With DFT (PBE), we obtain for neutral antisite Si on the P sublattice (Si_P) in chalcopyrite magnesium silicon diphosphide (32-atom cell, chemical potentials of the pure elements) a formation enthalpy of 2.13 eV.
With DFT (PBE), we obtain for a neutral Sr monovacancy (V_Sr) (site 1 of 3) in Sr₅CdO₆ (space group Pmmm, orthorhombic) (24-atom cell, chemical potentials of the pure elements) (remark: doubtful: it includes the strain energy of another functional's geometry) a formation enthalpy of 8.02 eV.